ZrTiSi2 (space group Cmmm) by PBEsol => E$_f$ -0.6 eV/atom